First-principles data

| crystal | system | method | remark | q_Bader(Be) for one atom 4.2 Å from the defect center [e] |
|---|---|---|---|---|
| wurtzite BeO | vacancy–fluorine defect pair (V_O–F_O), in the q = -1 charge state | r2SCAN | leaves out electrons in basins with no nucleus | 1.72 |